1. Mn3Ti3Te2O16 in Cm, monoclinic: r2SCAN+U formation energy -2.14 eV per atom
2. Rb2CdBr4 in P21/m: r2SCAN+rVV10 formation energy -1.58 eV per atom
3. Ba3PdI2 in Immm, orthorhombic: r2SCAN+rVV10 formation energy -1.27 eV per atom
4. PtGeO4 in C2/m, monoclinic: r2SCAN+rVV10 formation energy -1.17 eV per atom
5. Rb2LiUBr6 in Fm-3m, cubic: r2SCAN+U formation energy -1.87 eV per atom
6. Fe2Rh3Pd in P4/mmm, tetragonal: DFT (r2SCAN) formation energy -0.13 eV per atom
7. La2Ir in Pnma: DFT (r2SCAN) formation energy -0.69 eV per atom
8. Li3Pu2ZrS6 in C2/m, monoclinic: DFT (r2SCAN) formation energy -1.85 eV per atom